First-principles data

compound	case	functional	remark	result
B interstitial at the coincidence-lattice interface between tetragonal-phase MoSi2(110) and Ti(0001)	0.71 nm² of interface per solute atom, supercell with 4:9 surface cells, rotation angle 0.1°, in-plane strains in Ti of 2.8% and 2.5%	r2SCAN meta-GGA	not checked against measurements; an idealized interface, with no sites tried inside the Ti; a lower, rearranged form isn't counted; the conductor would break within itself first	energy to move a solute from an interstitial site in bulk MoSi2 to the MoSi2 fracture surface (negative if bound) -1.46 eV
gas-phase ligand exchange (hfac)Ir(CO)2 + HCl → IrCl(CO)2 + hfacH	Hhfac: hexafluoroacetylacetone (enol), hfac: hexafluoroacetylacetonate	ωB97M-V//ωB97X-D3(BJ)	-	Eckart tunneling coefficient of the highest-lying transition state at 100 °C 1; Eckart tunneling coefficient of the highest-lying transition state at 200 °C 1; Eckart tunneling coefficient of the highest-lying transition state at 300 °C 1; Eckart tunneling coefficient of the highest-lying transition state at 400 °C 1